Simulation summary

Calculations on the band of the Si-O stretch of O bonded to Hf and Si (mixed with the Hf-O stretch of O bonded to Hf and Si; one mode per cell) at the reacting site after the step O-H* + HfCl4 → O-HfCl3* + HCl on dehydrated amorphous SiO2 with strained, exposed Si and a free OH density of 1.4 nm⁻² (simulation cell of 1.5 nm²) with r2SCAN+rVV10 (remark: one small patch, and a learned potential made the glass; the product may have lower forms) yield a mean length of the stretching bonds of 1.628 Å, a Cartesian force constant between the bond's two atoms (along the bond) of 21.6 eV/Å² and a share of the named motion in the band of 51 %. With rev-vdW-DF2, we obtain for the band of the antisymmetric Si-Cl stretch of Cl bonded to Si (2 modes per cell) at the reacting site after the step SiCl2(g) + Cl* → SiCl3* (at a surface Si atom) on Cl-covered Si(001)-2×1 (2.4 nm² cell) (remark: the product may have lower forms) a mean length of the stretching bonds of 2.049 Å.